First-principles data

LiO₆OsP₂ [R3m, no. 160]; r²SCAN; largest spin moment on one atom 2.005 μB
ordered In₀.₄Al₀.₆As₀.₈Sb₀.₂ [I4̄m2, no. 119]; B1WC; computed smallest direct gap 1.423 eV